Computed values

| Crystal | Space group | System | measured | Method | Remark | Electron band mass [m_e] |
|---|---|---|---|---|---|---|
| hafnium(IV) oxide | - | two-dimensional crystal | - | revPBE | - | 1.44 |
| pentafluorophosphorane | P63/mmc | [1-100], [0001] shear strain component = +2.25% | - | GLLB-SC | - | 0.86 |
| 4H-carborundum | - | +0.5% (0001) biaxial strain | unstrained SiC (4H, P63mc): electron mass = 0.4 m_e (per valley with 3 valleys, used for Richardson constant on (0001)) | SCAN | - | 0.35 |
| Y2La4O9 | R3 | +1% (0001) biaxial strain | - | PBEsol | - | 1.08 |
| α-disodium disulfide | - | -2% (0001) biaxial strain | - | PBE | - | 0.39 |
| Ti2ZrHfO8 | Amm2 | - | - | SCAN | doubtful | 1.17 |
| TiSSe | - | sheet | - | vdW-DF-C09 | - | 0.83 |
| GeSiO4 | P321 | -1% (0001) biaxial strain | - | r2SCAN | - | 0.57 |
| Zn2STe | R3m | - | - | GLLB-SC | - | 0.16 |
| In5Al2PAs6 | Imm2 | -1% biaxial strain in the (001) plane | - | PBEsol | doubtful: the gap is so narrow that the bands may be inverted | 0.02 |
| lithium tetrathiophosphate | I-42m | under biaxial strain of +1.5% in the (110) plane, other dimensions fixed | - | GLLB-SC | - | 1.36 |
| InGaSe2 | P63mc | - | - | vdW-DF-cx | - | 0.08 |